Calculated properties

mBJ gives RaAgSF in P4/nmm, no. 129 (ε_[001] = +3%, uniaxial) a hole effective mass (harmonic mean over directions) of 1.250 m_0.
r2SCAN predicts that Ga2In2B2AsSb5 in Pmm2 (at 3 GPa) (remark: doubtful: the gap is so narrow that the bands may be crossed or inverted) has a theoretical smallest direct gap of 0.119 eV.
EAM (force field) gives MoNi3 in Pm-3n, no. 223 a bulk modulus B0 of 151 GPa.
r2SCAN+rVV10 gives ScPt5As in P4/mmm, no. 123 a density of states N(E) averaged over approximately EF ± 0.2 eV of 0.195 states/eV per atom.
r2SCAN gives BaSe2Te in P-421m an average electron effective mass of 0.70 m_0.
r2SCAN gives Mg4NiPd2Ag in R-3m a formation enthalpy of -0.43 eV atom⁻¹.
r2SCAN gives Hf2Zr5C3N4 in R3m (at 4 GPa) a density of states N(E) averaged over approximately EF ± 0.4 eV of 0.230 states/eV per atom.
LDA gives GaB3N4 in Imm2, no. 44 (at 8 GPa) (remark: doubtful) a hole effective mass (harmonic mean over directions) of 0.768 m_0.
rev-vdW-DF2 predicts that Ge3Pb2C3 in P-6m2 has a formation enthalpy of 2.00 eV atom⁻¹.
r2SCAN predicts that Co2PtPd in P4/mmm (+0.5% uniaxial strain along [001]) has a cell volume per atom of 13.3 A^3/atom.
r2SCANh predicts that Al7PSb6 in I-4m2, no. 119 has a theoretical bandgap energy of 1.62 eV.
PET-OMat-S (machine-learned potential) gives InGa6P7 in I-4m2, no. 119 ((110) plane strained biaxially by +1%) an energy difference ΔE with respect to the unstrained lattice of 1.558 meV atom⁻¹ and an average in-plane normal stress (+ tensile, − compressive) of 1.166 GPa.
HSE06 predicts that Fe5Ru4Si3 in Imm2, no. 44 has a net spin moment of 1.35 μB per atom.
r2SCAN+rVV10 predicts that SbAlCl6 in C2/m, no. 12 has an average electron effective mass of 5.22 m_0.
r2SCAN+D3(BJ) gives C7H3F2N in P21/m (at 3 GPa) (remark: doubtful) an average electron effective mass of 2.02 m_0.
LDA predicts that FePdS2 in P-6m2, no. 187 (at 8 GPa) (remark: doubtful) has a Fermi velocity averaged over the Fermi surface of 2.908 10⁵ m/s and a largest local magnetic moment (spin contribution) of 0.000 μ_B.